According to r2SCAN with HSE06 band edges, bismuth at the lanthanum position (Bi(La)) in rhombohedral LaAlO₃ (space group R3̄c) (remark: spin-orbit coupling matters here, and is left out; r2SCAN misplaces the host's 4f levels; a less sure level; a charge may not be stable; the host's gap may be too narrow) has a (0/-) charge transition level above the VBM of 5.04 eV and a (0/-) charge transition level below the CBM of 0.28 eV.
According to dielectric-dependent range-separated hybrid r2SCAN, F on Se's site in free-standing monolayer SnSe (puckered) (remark: one charge is never the lowest in HSE06 (negative U); such values missed their lab check) has a (+/0) charge transition level above the VBM of 1.48 eV, a (+/0) charge transition level below the CBM of 0.71 eV, an absolute (+1/0) transition level (vacuum level = 0) of -3.60 eV, a (0/-) charge transition level above the VBM of 1.25 eV, a (0/-) charge transition level below the CBM of 0.94 eV and an absolute (0/-1) transition level (vacuum level = 0) of -3.83 eV.
According to r2SCAN with HSE06 band edges, ruthenium at the zirconium position (Ru(Zr)) in PbZrO₃ (space group Pbam) (remark: less sure for a partly filled d or f shell; the carriers may be the host's own; a charge may not be stable; the host's gap is unsure) has a (4+/3+) charge transition level above the VBM of 0.38 eV and a (4+/3+) charge transition level below the CBM of 3.48 eV.
At the r²SCAN level, silver at an interstitial site (Agᵢ) in alpha-Al₂O₃ (space group R3̄c) (lowest-energy configuration for each charge state) (remark: the same atoms are lower as another defect; not checked against measurements) shows a (3+/2+) charge transition level above the VBM of 0.47 eV, a pressure coefficient of ε(+3/+2) − E_V of -11 meV/GPa and a pressure coefficient of the energy separation from the (+3/+2) level up to the CBM of 61 meV/GPa.
According to DD-RSH-CAM, Ru on Al's site in InAlP2 (space group P-4m2) (remark: less sure for a partly filled d or f shell) has a (+/0) charge transition level above the VBM of 0.78 eV, a (+/0) charge transition level below the CBM of 1.59 eV, a (0/-) charge transition level above the VBM of 1.32 eV and a (0/-) charge transition level below the CBM of 1.05 eV.
According to r²SCAN, amorphous SiO₂ (densified) containing one interstitial Rh atom (averaged over the lowest-energy site in each cell) (remark: not checked against measurements; the glass is a bond-switching model) has a (2+/+) charge transition level above the VBM of 1.11 eV, a (+/0) charge transition level above the VBM of 3.51 eV and a (0/-) charge transition level above the VBM of 4.58 eV.
At the HSE level, rhenium at the zirconium position (Re(Zr)) in zircon-type ZrSiO₄ (remark: spin-orbit coupling matters here, and is left out; less sure for a partly filled d or f shell; the host's gap may be too narrow) shows a (0/-) charge transition level above the VBM of 4.89 eV, a (0/-) charge transition level below the CBM of 1.57 eV, a (-/2-) charge transition level above the VBM of 5.82 eV and a (-/2-) charge transition level below the CBM of 0.64 eV.
At the HSE level, yttrium at a substitutional site (Y(C)) in diamond (C) (N↑ − N↓ equivalent to 1 μB at q = +2 and 0 μB at q = +1) (remark: may be a broken-symmetry spin state; the spin is unsure) shows a (2+/+) charge transition level above the VBM of 0.20 eV and a (2+/+) charge transition level below the CBM of 5.10 eV.
At the DD-r2SCAN level, Mg on Al's site next to interstitial H in wurtzite AlN (space group P63mc) (net spin 1 μB at charge -1 and 0 μB at charge -2) (remark: one charge is never the lowest (negative U); the pair isn't bound at some charges) shows a (-/2-) charge transition level above the VBM of 3.38 eV and a (-/2-) charge transition level below the CBM of 3.26 eV.
At the HSE level, Ti on Si's site next to interstitial C in 4H-SiC (space group P63mc) (in its lowest form at each charge) (remark: not checked against measurements) shows a (2+/0) charge transition level above the VBM of 1.03 eV, a pressure coefficient of ε(+2/0) − E_V of 2 meV/GPa and a pressure coefficient of the energy separation from the (+2/0) level up to the CBM of 0 meV/GPa.
According to HSE, lithium at the aluminum position (Li(Al)) in ordered Ga₀.₇₅Al₀.₂₅P (space group P4̄3m) (ordered phase of the alloy) (remark: not converged with the cell's size; a charge may not be stable) has a (0/-) charge transition level above the VBM of 0.39 eV, a (0/-) charge transition level below the CBM of 1.90 eV, a (-/2-) charge transition level above the VBM of 0.60 eV and a (-/2-) charge transition level below the CBM of 1.68 eV.
According to G0W0 from r2SCAN + r2SCAN relaxation energies, iridium at the magnesium position (Ir(Mg)) in MgAl₂O₄ spinel (space group Fd3̄m) (remark: spin-orbit coupling matters here, and is left out; less sure for a partly filled d or f shell; an unsure finite-size correction; the host's gap may be too narrow; not converged with the cell's size; not checked against measurements) has a (3+/2+) charge transition level above the VBM of 1.71 eV and a (2-/3-) charge transition level above the VBM of 7.38 eV.
At the G0W0 from r2SCAN + r2SCAN+rVV10 relaxation energies level, platinum at the molybdenum position (Pt(Mo)) in 2H-MoSe₂ (remark: spin-orbit coupling matters here, and is left out; less sure for a partly filled d or f shell; a doubtful quasiparticle; not converged with the cell's size; not checked against measurements) shows a (+/0) charge transition level above the VBM of 0.25 eV.
According to HSE, Au on Si's site next to interstitial Cr in diamond cubic Si (space group Fd-3m) (in its lowest form at each charge) has a (0/-) charge transition level above the VBM of 1.03 eV, a pressure coefficient of ε(0/-1) − E_V of 3 meV/GPa and a pressure coefficient of the energy separation from the (0/-1) level up to the CBM of -21 meV/GPa.
According to DD-r2SCAN, molybdenum at the titanium position (Mo(Ti)) in rutile (TiO₂) (N↑ − N↓ equivalent to 0 μB at q = +2 and 1 μB at q = +1) (remark: depends on the cell's size) has a (2+/+) charge transition level above the VBM of 2.24 eV and a (2+/+) charge transition level below the CBM of 1.24 eV.
At the DD-r2SCAN level, manganese at the indium position (Mn(In)) in zinc-blende InP (space group F4̄3m) (lowest-energy configuration for each charge state) shows a (0/-) charge transition level above the VBM of 0.23 eV, a pressure coefficient of ε(0/-1) − E_V of 10 meV/GPa and a pressure coefficient of the energy separation from the (0/-1) level up to the CBM of 77 meV/GPa. As measured, InP (F-43m) has a defect level above the valence band of 0.21 eV (for Mn, acceptor, isolated substitutional, temperature-dependent resistivity and Hall).
At the r2SCAN with HSE06 band edges level, molybdenum at the barium position (Mo(Ba)) in rhombohedral BaTiO₃ (space group R3m) (remark: a charge may not be stable; less sure for a partly filled d or f shell; the host's gap is unsure) shows a (2+/+) charge transition level above the VBM of 2.67 eV and a (2+/+) charge transition level below the CBM of 1.29 eV.
According to HSE06 on r2SCAN geometries, interstitially incorporated Ni in amorphous ZnSnO₃ (averaged over the lowest-energy site in each cell) (remark: not checked against measurements; a learned potential made the glass; charge or spin leaves the guest in some cells) has a (3+/2+) charge transition level above the VBM of 0.34 eV.
According to r²SCAN, the aluminum-silicon pair (Al(Si)–Si(N)) in β-Si₃N₄ (lowest-energy configuration for each charge state) (remark: the pair may not be bound; its two charges lie on unlike sites or axes; not checked against measurements) has a (0/2-) charge transition level above the VBM of 3.03 eV, a pressure coefficient of ε(0/-2) − E_V of -12 meV/GPa and a pressure coefficient of the energy separation from the (0/-2) level up to the CBM of 27 meV/GPa.
According to r²SCAN, the hafnium-oxygen pair (Hf(Ga)–Oᵢ) in monoclinic Ga₂O₃ (lowest-energy configuration for each charge state) (remark: not checked against measurements) has a (+/-) charge transition level above the VBM of 1.53 eV, a pressure coefficient of ε(+1/-1) − E_V of 13 meV/GPa and a pressure coefficient of the energy separation from the (+1/-1) level up to the CBM of 32 meV/GPa.
At the HISS level, the vacancy-hydrogen pair (Vac(Si)–Hᵢ) in low quartz (SiO₂) (N↑ − N↓ equivalent to 2 μB at q = +1 and 1 μB at q = 0) (remark: this method missed its lab check) shows a (+/0) charge transition level above the VBM of 2.97 eV and a (+/0) charge transition level below the CBM of 6.00 eV.
At the rev-vdW-DF2 level, W_ad on free-standing 1L 2H-WSe₂ at ε_biax = −2% (remark: the same atoms are lower as another defect; its spin or shape changed in this method; such values missed their lab check) shows a (+/0) charge transition level above the VBM of 0.27 eV, a (+/0) charge transition level below the CBM of 1.28 eV, an absolute (+1/0) transition level (vacuum level = 0) of -4.97 eV, a (0/-) charge transition level above the VBM of 1.63 eV, a (0/-) charge transition level below the CBM of -0.08 eV and an absolute (0/-1) transition level (vacuum level = 0) of -3.61 eV.
At the DD-r2SCAN level, hydrogen at an interstitial site (Hᵢ) in zinc-blende ZnSe (space group F4̄3m) (N↑ − N↓ equivalent to 0 μB at q = +1 and 1 μB at q = 0) (remark: one charge is never the lowest (negative U)) shows a (+/0) charge transition level above the VBM of 2.30 eV and a (+/0) charge transition level below the CBM of 0.51 eV.
At the r2SCAN+rVV10 with HSE06 band edges level, sodium at the antimony position (Na(Sb)) in stibnite Sb₂S₃ (at the 4c position, 6 × S at ⟨d⟩ = 2.84 Å) (remark: a charge may not be stable) shows a (2+/0) charge transition level above the VBM of 0.28 eV and a (2+/0) charge transition level below the CBM of 1.55 eV.
According to r2SCAN+rVV10 on r2SCAN geometries, an interstitial Ge in organosilicate glass (SiCOH), CH3/Si = 1/3 (averaged over the lowest-energy site in each cell) (remark: not checked against measurements; the glass is a bond-switching model) has a (2+/+) charge transition level above the VBM of 1.84 eV and a (+/0) charge transition level above the VBM of 2.03 eV.
According to DD-r2SCAN, the nitrogen-tin pair (N(Ge)–Sn(Ge)) in diamond-cubic Ge (space group Fd3̄m) (N↑ − N↓ equivalent to 1 μB at q = 0 and 0 μB at q = -1) has a (0/-) charge transition level above the VBM of 0.41 eV and a (0/-) charge transition level below the CBM of 0.29 eV.
At the G0W0 from r2SCAN + r2SCAN+rVV10 relaxation energies level, bismuth replacing aluminum in AlSb (remark: spin-orbit coupling matters here, and is left out; not converged with the cell's size; not checked against measurements) shows a (+/0) charge transition level above the VBM of 0.76 eV.
At the HSE level, copper at the germanium position (Cu(Ge)) in tetragonal GeO₂ (N↑ − N↓ equivalent to 4 μB at q = +1 and 3 μB at q = 0) shows a (+/0) charge transition level above the VBM of 0.06 eV and a (+/0) charge transition level below the CBM of 3.72 eV.
According to DD-RSH-CAM, molybdenum at the germanium position (Mo(Ge)) in ordered GeSe₀.₇₅S₀.₂₅ (space group P1̄) (chemically ordered alloy, 2i lattice site, coordination shell of 1 S and 2 Se with mean radius 2.53 Å) (remark: less sure for a partly filled d or f shell) has a (+/0) charge transition level above the VBM of 0.79 eV, a (+/0) charge transition level below the CBM of 0.62 eV, a (0/-) charge transition level above the VBM of 1.10 eV and a (0/-) charge transition level below the CBM of 0.31 eV.
According to HSEsol, Ga on Sn's site next to Sb on Sn's site in rutile SnO2 (space group P42/mnm) (in its lowest form at each charge) (remark: the pair may not be bound; its two charges lie on unlike sites or axes; one charge would lose its carrier to a band; not checked against measurements) has a (2+/+) charge transition level above the VBM of -0.08 eV, a pressure coefficient of ε(+2/+1) − E_V of -10 meV/GPa and a pressure coefficient of the energy separation from the (+2/+1) level up to the CBM of 64 meV/GPa.
According to HSE, interstitial Pt in CaF2 (space group Fm-3m) (remark: a lower state may be missing; the guest may have taken a host atom's site; spin-orbit coupling matters here, and is left out; less sure for a partly filled d or f shell; a charge may not be stable; the host's gap may be too narrow; this method missed its lab check) has a (3+/2+) charge transition level above the VBM of 2.29 eV and a (3+/2+) charge transition level below the CBM of 7.15 eV.
At the HSE level, Ga on Zr's site in monoclinic ZrO2 (space group P21/c) (net spin 3 μB at charge +2 and 2 μB at charge +1) (remark: the same atoms are lower as another defect; the host itself traps this carrier about as well) shows a (2+/+) charge transition level above the VBM of 0.30 eV and a (2+/+) charge transition level below the CBM of 4.99 eV.